Compound & Symmetry & System & experimental value & Functional & Remark & Result \\
\hline
β-tin Si & I41/amd & +2.4% uniaxial strain along [110], other dimensions held & - & GGA-PBEsol & - & lowest ω$_{opt}$(Γ) (< 0 if imaginary) 124.0 1/cm \\
Mo2S3Se & P3m1 & +1.2% shear strain between [11-20] and [0001] & - & GFN1-xTB (tight binding) & doubtful: it relaxed to a cell whose proportions differ from the given one's by over 8% & lowest ω$_{opt}$(Γ) (< 0 if imaginary) 20.01 1/cm \\
NbAlC$_2$ & P6$_3$mc, hexagonal & at the lattice parameters of GaNbC$_2$ & - & MACE-MPA-0+D3(BJ) (machine-learned potential) & - & lowest ω$_{opt}$(Γ) (< 0 if imaginary) 69.49 1/cm \\
HgCdSe$_2$ & P$\bar{4}$m2, tetragonal & - & - & GGA-PBE & - & lowest ω$_{opt}$(Γ) (< 0 if imaginary) 29.07 1/cm \\
rock-salt barium monoselenide & - & under biaxial strain of +2.4% in the (001) plane & - & rev-vdW-DF2 & - & lowest ω$_{opt}$(Γ) (< 0 if imaginary) 88.96 1/cm \\
HgSTe$_4$ & Pmmn, orthorhombic & - & - & MACE-MPA-0 (machine-learned potential) & - & lowest ω$_{opt}$(Γ) (< 0 if imaginary) -31.26 1/cm \\
BAlSb2 & P-4m2 & +2.4% uniaxial strain along [110], other dimensions held & - & GGA-PBE & - & lowest ω$_{opt}$(Γ) (< 0 if imaginary) 77.83 1/cm \\
hexagonal close-packed zinc metal & - & uniaxial strain ε = +1% along [0001] & - & PET-OMat-S (machine-learned potential) & - & lowest ω$_{opt}$(Γ) (< 0 if imaginary) 63.03 1/cm \\
2H delafossite copper(I) aluminate & - & - & - & LDA & - & lowest ω$_{opt}$(Γ) (< 0 if imaginary) 76.24 1/cm \\
Pd$_2$GeSi & P2$_1$/m, monoclinic & - & - & PET-OMat-S (machine-learned potential) & - & lowest ω$_{opt}$(Γ) (< 0 if imaginary) 83.71 1/cm \\
hexagonal close-packed strontium & - & - & - & r²SCAN & - & lowest ω$_{opt}$(Γ) (< 0 if imaginary) 39.15 1/cm \\
antifluorite diberyllium carbide & - & - & refractive index 2.635 & GGA-PBEsol & - & lowest ω$_{opt}$(Γ) (< 0 if imaginary) 652.9 1/cm; average high-frequency dielectric constant 7.003; polarization-averaged long-wavelength refractive index 2.646; linear birefringence (e-ray index minus o-ray index) 0.000 \\
VCu$_2$N$_2$Br & P$\bar{6}$m2, hexagonal & - & - & SevenNet-l3i5 (machine-learned potential) & - & lowest ω$_{opt}$(Γ) (< 0 if imaginary) -178.6 1/cm \\
InLiZnS2 & I-4m2 & - & - & PET-OMat-S (machine-learned potential) & - & lowest ω$_{opt}$(Γ) (< 0 if imaginary) -30.20 1/cm \\
As$_3$Sb & Pm, monoclinic & at a pressure of 1 GPa & - & GGA-PBEsol & - & lowest ω$_{opt}$(Γ) (< 0 if imaginary) 62.30 1/cm \\
Nb$_4$Pb$_3$Ba$_3$S$_{16}$ & C2/m, monoclinic & - & - & PET-OMat-S (machine-learned potential) & - & lowest ω$_{opt}$(Γ) (< 0 if imaginary) -39.94 1/cm \\